{"formula": "orthorhombic Ba3ZrTi2O9", "sg": "Pmm2", "xc": "DFT-r2SCAN", "lattice constant a [Å]": 4.078, "lattice constant b [Å]": 12.10, "lattice constant c [Å]": 4.159, "density [g/cm³]": 6.012, "mean distance to the nearest neighbour [Å]": 2.124, "shortest distance from Zr to its first shell of neighbours [Å]": 2.039}
{"formula": "Al9Ga3N2", "sg": "P-3m1", "xc": "DFT-HSE06", "volume [Å³ per atom]": 15.7}
{"formula": "monoclinic Ge7Si5", "sg": "Pm", "xc": "DFT-r2SCAN", "calculated smallest direct gap [eV]": 0.750}
{"formula": "pyrite-type SiP2", "xc": "TM", "formation energy [eV per atom]": -0.21}
{"formula": "tetragonal CaIr2Sn7", "sg": "I4/mmm", "xc": "DFT-HSE06", "volume [Å³ per atom]": 23.2}
{"formula": "tetragonal Ba6MgAu", "sg": "I4/mmm", "xc": "PET-OMat-S (machine-learned potential)", "lowest optical phonon at the zone centre (negative if imaginary) [cm⁻¹]": 27.99}
{"formula": "Bi3Sb2Se2", "sg": "C2/m", "case": "on the lattice of Bi3Sb2Te2", "xc": "BEEF-vdW", "density of states within about 0.2 eV of the Fermi level [states/eV per atom]": 0.418}
{"formula": "orthorhombic Cs4Sn2Cl4IBr3", "sg": "Amm2", "xc": "DFT-r2SCAN", "hole mass (harmonic mean over directions) [m_e]": 0.248, "median energy of the optical transitions [eV]": 6.308}
{"formula": "TlGaSSe", "sg": "P3m1", "case": "+1.5% uniaxial strain along [1-100]", "xc": "rev-vdW-DF2", "volume [Å³ per atom]": 26.1}
{"formula": "tetragonal Al5PAs2Sb2", "sg": "I-4m2", "case": "using the Ga5PAs2Sb2 cell parameters", "xc": "PET-OMAD-S+D3(BJ) (machine-learned potential)", "shear modulus (Hill average) [GPa]": 31.12, "Young's modulus (Hill average) [GPa]": 81.64, "elastic constant C11 [GPa]": 118.6, "elastic constant C12 [GPa]": 38.46, "elastic constant C13 [GPa]": 60.03, "elastic constant C33 [GPa]": 96.43}
{"formula": "tetragonal Mg5NiIn", "sg": "P4/mmm", "xc": "PBEsol+DMFT", "largest lasting moment of a d shell in the paramagnet [μB]": 0.029, "largest instantaneous moment of a d shell [μB]": 0.787, "mass enhancement of the quasiparticles": 1.031}
{"formula": "rhombohedral Pt3Cu2", "sg": "R-3m", "case": "under 20 GPa", "xc": "PET-OMAD-S (machine-learned potential)", "volume [Å³ per atom]": 12.7}
{"formula": "orthorhombic Ti2Pt3Ni3", "sg": "Pmmm", "case": "uniaxial strain ∥ [010]: -1%", "xc": "DFT-PBEsol", "calculated band gap [eV]": 0.00}
{"formula": "Zr3NiO", "sg": "Cmcm", "case": "-0.5% uniaxial strain along [100]", "xc": "DFT-PBEsol", "density of states within about 0.2 eV of the Fermi level [states/eV per atom]": 0.667, "energy relative to the unstrained cell [meV/atom]": 0.270, "uniaxial stress, positive in tension [GPa]": -1.121}
{"formula": "rhombohedral TlIn4I5", "sg": "R-3m", "xc": "WC", "formation energy [eV per atom]": -0.78}
{"formula": "FrCrTe2", "sg": "R-3m", "xc": "DFT-HSE06", "density [g/cm³]": 6.552, "mean distance to the nearest neighbour [Å]": 3.066, "lattice constant a [Å]": 4.225, "lattice constant c [Å]": 26.08, "mean distance from the Te site to its 3 nearest neighbours [Å]": 2.814}
{"formula": "orthorhombic C2P2Te3", "sg": "Pnma", "xc": "r²SCAN+rVV10", "hole mass (harmonic mean over directions) [m_e]": 1.165}
{"formula": "tetragonal Nb3Ga2", "sg": "P4/mbm", "xc": "r²SCAN+SOC", "density of states within about 0.2 eV of the Fermi level [states/eV per atom]": 0.388}
{"formula": "monoclinic IrNTe", "sg": "P2_1/c", "xc": "DFT-PBEsol", "volume [Å³ per atom]": 15.3}
{"formula": "TaMo15", "sg": "Pm-3m", "case": "+1.5% biaxial strain in the (001) plane, other dimensions held", "xc": "DFT-HSE06", "remark": "doubtful", "energy relative to the unstrained cell [meV/atom]": 14.32}
{"formula": "HfTiN2H2", "sg": "P4mm", "xc": "DFT-r2SCAN", "formation energy [eV per atom]": -0.97}
{"formula": "monoclinic YScTl2Te4", "sg": "P2/m", "xc": "B3LYP", "calculated smallest direct gap [eV]": 1.376}
{"formula": "scheelite-type LuVO4", "sg": "I4_1/a", "xc": "DFT-PBEsol", "mean electron effective mass [electron masses]": 2.07}
{"formula": "tetragonal Ni2AuZn", "sg": "P4/mmm", "case": "under 5 GPa", "xc": "DFT-r2SCAN", "net magnetic moment [μB per atom]": 0.17}
{"formula": "trigonal Ga4NP3", "sg": "P3m1", "case": "[1-100] axis strained by +2%, remaining dimensions unchanged", "xc": "GFN1-xTB (tight binding)", "energy relative to the unstrained cell [meV/atom]": 3.099, "uniaxial stress, positive in tension [GPa]": 2.379}
{"formula": "trigonal PbZn5S5Se", "sg": "P3m1", "xc": "DFT-PBEsol", "density [g/cm³]": 4.935, "mean distance to the nearest neighbour [Å]": 2.375, "lattice constant a [Å]": 3.860, "lattice constant c [Å]": 20.17, "mean distance from the Pb site to its 4 nearest neighbours [Å]": 2.796}
{"formula": "monoclinic Ti3Si5Ge", "sg": "C2", "case": "uniaxial strain ∥ [100]: -2.25%", "xc": "DFT-r2SCAN", "lattice constant a [Å]": 4.634, "lattice constant b [Å]": 8.247, "lattice constant c [Å]": 6.612, "density [g/cm³]": 4.687, "mean distance to the nearest neighbour [Å]": 2.564, "shortest distance from Si to its first shell of neighbours [Å]": 2.540}
{"formula": "In3Al3P2As4", "sg": "P3m1", "xc": "AM05", "volume [Å³ per atom]": 25.0}
{"formula": "monoclinic Li2CdGeSe2Te2", "sg": "C2", "xc": "DFT-HSE06", "remark": "doubtful: it includes the strain energy of another functional's geometry", "energy relative to the Fmm2 order [meV/atom]": -10.21}
{"formula": "YPt3Ge", "sg": "P4mm", "xc": "DFT-PBEsol", "lowest optical phonon at the zone centre (negative if imaginary) [cm⁻¹]": 84.41}
{"formula": "C12H9NOS2", "sg": "P21/c", "xc": "rVV10", "remark": "doubtful: the cell isn't fully relaxed", "calculated smallest direct gap [eV]": 2.526}
{"formula": "rhombohedral HgIn4Sb4Se", "sg": "R3m", "case": "uniaxial strain ∥ [11-20]: +0.8%", "xc": "DFT-r2SCAN", "calculated band gap [eV]": 0.00}